Simulation summary

compound & case & method & remark & result \\
\hline
gaseous Co(CO)2(NO)(NMe3) & name: dicarbonyl(nitrosyl)(trimethylamine)cobalt & ωB97M-V//ωB97X-D3(BJ) & spin-contaminated & Co 3d share of the orbital emptied by vertical ionization 49 %; N 2p share of the orbital emptied by vertical ionization 24 %; O 2p share of the orbital emptied by vertical ionization 19 %; root-mean-square radius of the orbital emptied by vertical ionization 1.6 Å \\
gaseous Co(CO)(NO)(NMe3) & name: carbonyl(nitrosyl)(trimethylamine)cobalt & ωB97M-V//ωB97X-D3(BJ) & spin-contaminated & Co 3d share of the orbital emptied by vertical ionization 89 %; Co 4s share of the orbital emptied by vertical ionization 7 %; root-mean-square radius of the orbital emptied by vertical ionization 0.9 Å \\